Calculated properties

## Li4MnNi3O8 (R-3m)
PBE+U results
largest single-site spin moment (m_max): 3.100 μ_B

## MnCl2 (C2/m)
LDA (VWN)+U results
largest single-site spin moment (m_max): 4.601 μ_B

## Ca2VOsO6 (P21/c)
r²SCAN results
largest single-site spin moment (m_max): 1.840 μ_B

## FeZn3O4 (Pmn21)
PBE+U results
largest single-site spin moment (m_max): 3.710 μ_B